compound & space group & system & method & remark & result \\
\hline
CaPtNiGa$_{2}$ & I$\bar{4}$m2 & - & HSE06 hybrid DFT & - & volume 17.6 Å³ per atom \\
Nb$_{3}$Pd & Pm$\bar{3}$n & - & DFT (PBEsol) & - & lowest optical phonon at the zone centre (negative if imaginary) 82.39 cm⁻¹ \\
delafossite LaCuO$_{2}$ & R$\bar{3}$m & (0001) plane strained biaxially by +2.4%, remaining dimensions unchanged & HSE06 hybrid DFT & - & mean distance to the nearest neighbour 1.987 Å; shortest distance from La to its first shell of neighbours 2.486 Å; longest distance from La to its first shell of neighbours 2.486 Å \\
cubic CaZrF$_{6}$ & - & +1.6% equibiaxial strain in (001) & HSE06+BSE & - & binding energy of the lowest direct exciton 3.715 eV; energy of the lowest bright exciton 6.390 eV; refractive index at 589 nm with excitons 1.461 \\
SrIn$_{2}$P$_{2}$ & R$\bar{3}$m & lattice parameters set to CaIn$_{2}$P$_{2}$ values & r2SCAN meta-GGA & - & mean distance to the nearest neighbour 2.676 Å; mean distance from the Sr site to its 6 nearest neighbours 3.010 Å \\
In7Sn2 & P-31m & - & HSE12s & - & calculated band gap 0.00 eV \\
AgCuSb & F-43m & - & rSCAN & - & density of states within about 0.2 eV of the Fermi level 0.330 states/eV per atom; mean Fermi velocity 10.18 10⁵ m/s \\
BaCa$_{4}$Cd & P4/mmm & (001) plane strained biaxially by +3%, remaining dimensions unchanged & r2SCAN meta-GGA & without LO-TO splitting & top optical phonon 164 cm⁻¹ \\
BeZn2SeTe2 & P63mc & - & r2SCAN meta-GGA & - & calculated smallest direct gap 1.346 eV \\
YAsTe & P4/nmm & at 3 GPa & HSE06 hybrid DFT & - & calculated band gap 0.00 eV \\
Ba2ZrPbO6 & Fm-3m & +1% uniaxial strain along [111], other dimensions held & HSE06 hybrid DFT & - & calculated smallest direct gap 3.776 eV \\
Sn$_{2}$GeSi$_{9}$ & P3m1 & +2.4% uniaxial deformation along [0001] & PBEsol+SOC & - & density of states within about 0.4 eV of the Fermi level 0.149 states/eV per atom \\
Au3TaTe4 & P-43m & - & r2SCAN meta-GGA & - & lowest optical phonon at the zone centre (negative if imaginary) 34.36 cm⁻¹; mean lattice thermal conductivity at 300 K 1.664 W/(m K); mean lattice thermal conductivity at 300 K with a single isotope of each element 1.667 W/(m K) \\
ordered In$_{0.25}$Ga$_{0.5}$Al$_{0.25}$As & Pmm2 & - & r2SCAN meta-GGA & - & lowest optical phonon at the zone centre (negative if imaginary) 56.89 cm⁻¹; mean lattice thermal conductivity at 300 K 21.51 W/(m K); mean lattice thermal conductivity at 300 K with a single isotope of each element 21.70 W/(m K) \\
ordered Cd$_{0.25}$Zn$_{0.75}$WO$_{4}$ & P2 & - & HSE06 hybrid DFT & - & calculated band gap 4.38 eV \\
ordered Ba$_{0.5}$Sr$_{0.5}$FeN$_{3}$ & Fm$\bar{3}$m & - & WC & - & density of states within about 0.2 eV of the Fermi level 0.974 states/eV per atom; spin polarisation near the Fermi level 25.86 %; largest spin moment on one atom 1.651 μB \\